Simulation summary

At the DFT-PBEsol level, Ag4Mg7Ca3 (C2/m) shows a N(E) within ~0.4 eV of EF of 0.531 states/eV per atom.
At the DFT-HSE06 level, Ga2IrVZr4 (I4/mmm) shows a N(E) within ~0.4 eV of EF of 0.466 states/eV per atom.
According to DFT-r2SCAN, a neutral Sb vacancy (next to 2 Al, 2 Ga and 4 Sb) in Ga3AlN2Sb2 (P1) (32-atom cell) has a N(E) within ~0.4 eV of EF of 0.172 states/eV per atom.
According to SCAN+rVV10, a neutral interstitial neon atom in Y8SiAs4S3 (R-3m) (32-atom supercell) has a N(E) within ~0.4 eV of EF of 0.215 states/eV per atom.
At the r2SCAN+D4 level, B8 AlP (11-20) (10.7 Å slab) shows a N(E) within ~0.4 eV of EF of 0.173 states/eV per atom.
According to r2SCAN+rVV10, Mo2WNbSe8 (Cm) has a N(E) within ~0.4 eV of EF of 0.310 states/eV per atom.
At the DFT-PBEsol level, strontium-site barium in ZnRh2Sr3 (R-3c) (1-in-12 replacement) shows a N(E) within ~0.4 eV of EF of 0.449 states/eV per atom.
According to rVV10, Hf2TiV2S10 (P-3m1) has a N(E) within ~0.4 eV of EF of 0.402 states/eV per atom, a spin polarisation of the electronic states near the Fermi level of 66.94 % and a largest local spin magnetic moment μ_spin of 1.107 Bohr magnetons.
According to mBEEF, InMg7 (P-6m2) has a N(E) within ~0.4 eV of EF of 0.394 states/eV per atom.
At the optB88-vdW level, In substituting for Sc in BaSc2S3 (P-3m1) (1 in 8) shows a N(E) within ~0.4 eV of EF of 0.455 states/eV per atom.
At the DFT-HSE06 level, cobalt-site nickel (6-fold site) in Co4LaB (P6/mmm) (doped with 12.5% nickel) (remark: doubtful: the cells may be in different spin or electronic states, so their differences needn't come from the stated change) shows a N(E) within ~0.4 eV of EF of 0.413 states/eV per atom, a spin polarisation of the electronic states near the Fermi level of -28.69 %, a total magnetization of the cell of 10.83 Bohr magnetons and a largest local spin magnetic moment μ_spin of 2.065 Bohr magnetons.
According to DFT-r2SCAN, Te substituting for P (site 3 of 4) in Hf4Ni3P8 (P-4m2) (12.5% Te) has a N(E) within ~0.4 eV of EF of 0.389 states/eV per atom.
At the r2SCAN+SOC level, silicon-site tin in Mo4W2C5Si (P3m1) (1-in-4 replacement) shows a N(E) within ~0.4 eV of EF of 0.377 states/eV per atom.
According to r2SCAN+SOC, In2PtCa8 (P-1) has a N(E) within ~0.4 eV of EF of 0.671 states/eV per atom.
According to DFT (LDA), carbon-site chlorine in Hf2MgC (R3m) (1-in-7 replacement) has a N(E) within ~0.4 eV of EF of 0.634 states/eV per atom.
At the DFT-HSE06 level, Cu8Ti (I4/mmm) shows a N(E) within ~0.4 eV of EF of 0.467 states/eV per atom.
According to DFT-r2SCAN, a neutral aluminum vacancy (next to 6 Al and 8 Sc) in Al3IrSc4 (Pmmm) (32-atom supercell) has a N(E) within ~0.4 eV of EF of 0.445 states/eV per atom.
At the DFT-HSE06 level, tungsten-site molybdenum (site 1 of 3) in W3VN4 (Pmm2) (1-in-12 replacement) (remark: doubtful: the cell isn't fully relaxed) shows a N(E) within ~0.4 eV of EF of 0.407 states/eV per atom.
At the DFT-PBEsol level, hafnium-site scandium in Al4CrHf (Pmma) (doped with 12.5% scandium) shows a N(E) within ~0.4 eV of EF of 0.569 states/eV per atom, a spin polarisation of the electronic states near the Fermi level of -9.14 %, a total magnetization of the cell of 9.161 Bohr magnetons and a largest local spin magnetic moment μ_spin of 1.253 Bohr magnetons.
According to DFT (LDA), Cd substituting for Al (12-fold site) in Ti6Ni7Al16 (Fm-3m) (1 in 16) has a N(E) within ~0.4 eV of EF of 0.464 states/eV per atom.
At the r2SCAN+rVV10 level, a neutral Hf-on-Sb antisite (next to 3 Hf and 3 Zr) in HfZr3Sb2As2 (P3m1) (32-atom cell) shows a N(E) within ~0.4 eV of EF of 0.488 states/eV per atom.
According to DFT-r2SCAN, a neutral tungsten-on-cobalt antisite in Co3Ru3W2 (P-6m2) (24-atom supercell) has a N(E) within ~0.4 eV of EF of 0.836 states/eV per atom.
At the HSEsol level, boron-site oxygen in NiB (Cmcm) (1-in-12 replacement) shows a N(E) within ~0.4 eV of EF of 0.215 states/eV per atom.
According to DFT-PBEsol, cobalt-site carbon (site 2 of 5) in Co9Fe (P-6m2) (doped with 11.1% carbon) has a N(E) within ~0.4 eV of EF of 1.031 states/eV per atom, a spin polarisation of the electronic states near the Fermi level of -31.23 %, a total magnetization of the cell of 13.23 Bohr magnetons and a largest local spin magnetic moment μ_spin of 2.288 Bohr magnetons.